| Crystal | System | Theory | Remark | Energy relative to the wurtzite phase [meV per formula unit] |
|---|---|---|---|---|
| Mg+Hf co-substituted AlN in the zinc blende structure (cation site fractions: Mg 12.5%, Hf 12.5%) | stress-free, one quasi-random Al36Mg6Hf6N48 cell | PBEsol | not checked against measurements | 105.9 |
| rock salt Al0.67Sc0.33N with P on 4.17% of the anion sites | stress-free, one quasi-random Al32Sc16P2N46 cell | r2SCAN+rVV10 | this method missed its lab check | 179.9 |
| layered hexagonal (held flat) Al0.67Sc0.33N with C on 2.08% of the anion sites and O on 2.08% of the anion sites | stress-free, one quasi-random Al32Sc16CN46O cell | LDA | not checked against measurements | 37.4 |
| Mg+Ta co-substituted GaN in the zinc blende structure (cation site fractions: Mg 8.33%, Ta 4.17%) | stress-free, one quasi-random Ga42Mg4Ta2N48 cell | HSE06 on r2SCAN+rVV10 geometries | not checked against measurements | 59.9 |
| layered hexagonal (held flat) AlN with Ca on 2.08% of the cation sites and O on 2.08% of the anion sites | stress-free, one quasi-random Al47CaN47O cell | PBEsol | not checked against measurements | 180.1 |
| layered hexagonal (held flat) Al0.75Sc0.25N with Zn on 8.33% of the cation sites and Hf on 8.33% of the cation sites | stress-free, one quasi-random Al28Sc12Hf4Zn4N48 cell | LDA | not checked against measurements | 37.8 |
| BeO, layered hexagonal, buckling suppressed by constraint, Zn dopant on 33.3% of cation sites | stress-free, one quasi-random Be32Zn16O48 cell | r2SCAN | not checked against measurements | 243.9 |
| Mg+Si co-substituted Al0.75Sc0.25N in the zinc blende structure (cation site fractions: Mg 4.17%, Si 4.17%) | stress-free, one quasi-random Al32Sc12Si2Mg2N48 cell | LDA | not checked against measurements | 106.5 |
| Mg+Zr co-substituted Al0.75Sc0.25N in the zinc blende structure (cation site fractions: Mg 8.33%, Zr 8.33%) | stress-free, one quasi-random Al28Sc12Zr4Mg4N48 cell | PBEsol | not checked against measurements | 113.5 |
| GaN, layered hexagonal, buckling suppressed by constraint, Fe dopant on 8.33% of cation sites | stress-free, one quasi-random Ga44Fe4N48 cell | HSE06 on r2SCAN+rVV10 geometries | not checked against measurements | 453.3 |
| layered hexagonal (held flat) GaN with Li on 12.5% of the cation sites and Zr on 25% of the cation sites | stress-free, one quasi-random Ga30Zr12Li6N48 cell | r2SCAN+rVV10 | not checked against measurements | 146.1 |
| zinc blende AlN with P on 8.33% of the anion sites | stress-free, Al48P4N44 cell | r2SCAN+rVV10 | not checked against measurements | 44.8 |